DFT results

LDA gives a 2D sheet of CdSiSeTe2 (two layers, parallel, Te over Si) (remark: doubtful) an electronic density of states near the Fermi level (within about 0.2 eV) of 0.385 states/eV per atom.
GGA-PBEsol gives Mg3AsP [P-42m] (2 + 2 superlattice) a calculated density of 2.653 g/cc, an average nearest-neighbor distance of 2.611 Å, an a-axis length of 6.070 Å, a c-axis length of 12.15 Å, an average bond length from As to its 6 closest atoms of 2.656 Å and an average bond length from P to its 6 closest atoms of 2.604 Å.
PET-OMat-S (machine-learned potential) predicts that Cs2SnPbCl6 [P4/mmm, tetragonal] (2 + 2 superlattice) has a formation energy per atom of -1.66 eV/atom.
GGA-PBE gives ScNbRuFe [P4mm] (remark: doubtful: it includes the strain energy of another functional's geometry) a formation energy per atom of -0.32 eV/atom.